Within PET-OMAD-S (machine-learned potential), ordered IrAl<sub>0.75</sub>Ga<sub>0.25</sub> in Im-3m is found to have a transverse speed of sound in a polycrystal of 2.666 km/s and an elastic Debye temperature of 373.1 K.
the ordered Hf<sub>0.5</sub>Zr<sub>0.5</sub>S<sub>2</sub> (010) surface in P2<sub>1</sub>/m (5.6-Å-thick slab) was studied in HSE06, where its calculated smallest direct gap equals 1.545 eV.
the Si<sub>2</sub>CGe (11-20) surface in P3m1 (5.2-Å-thick slab) was studied in PET-OMAD-S (machine-learned potential), where its surface energy equals 0.8 J/m².
Within HSE06@PBE, a neutral Si-on-Sn antisite (site 2 of 3) in Sn3GeSi2N8 in Pm (28-atom cell) is found to have a calculated widest gap near the Fermi level of 2.746 eV and a calculated gap between filled and empty levels of 2.746 eV.
Within PBE+D3(BJ), a sheet of HfZrSe3Te in Pm (2 layers) (remark: doubtful) is found to have a density of states within about 0.2 eV of the Fermi level of 0.134 states/eV per atom.
the Ba<sub>2</sub>CdAs<sub>2</sub> (100) surface in Cmc2<sub>1</sub> (9.1-Å-thick slab) was studied in r2SCAN, where its surface energy equals 0.8 J/m².
Within LDA, the LiGaAsI (11-20) surface in R3m (12.4-Å-thick slab) is found to have an electron affinity of 4.3 eV.
A sheet of SnSSe in P3m1 (3 layers) was studied in PBE+D3(BJ), where its mean electron effective mass equals 0.37 electron masses.
A film, in (111) orientation, of Sc (thickness ≈ 8 Å, Ti substituted for the outermost Sc) was studied in r2SCAN, where its mean distance to the nearest neighbour equals 3.113 Å, its height between the outermost atoms equals 4.934 Å and its distance from a replaced site to the nearest atom of the rest of the film equals 3.113 Å.
Within WC, the (11-20) surface of BeZn2S2Se in P3m1 (3.7 Å film) is found to have an electron affinity of 2.8 eV.
chalcopyrite MgSnP<sub>2</sub> was studied in MACE-MPA-0 (machine-learned potential), where its volume equals 25 Å³ per atom.
Within r2SCAN, the Si<sub>In</sub> defect (site 3 of 3) in In<sub>5</sub>P<sub>3</sub>Bi<sub>2</sub> in I-4m2 (doped with 20% silicon) is found to have a density of states within about 0.4 eV of the Fermi level of 0.106 states/eV per atom.
A nanosheet of PtSSe in P2<sub>1</sub>/m (layer number N = 1) was studied in r2SCAN+D3(BJ), where its electron affinity equals 4.4 eV.
Within vdW-DF-C09, the Ga<sub>2</sub>Al<sub>3</sub>P<sub>4</sub>As (11-20) surface in R3m (3.9-Å-thick slab) is found to have a calculated band gap of 2.0 eV.
Within PET-OMat-S (machine-learned potential), the alpha-cristobalite SiO<sub>2</sub> (001) surface (5.3-Å-thick slab) is found to have a surface energy of 1.9 J/m². In the lab, SiO2 (phase not stated) shows a mean surface energy of 0.287 J/m².
A nanosheet of SnMgO<sub>2</sub> in Aem2 (2L) was studied in LDA (remark: doubtful: the cell isn't fully relaxed), where its ionization potential equals 5.2 eV.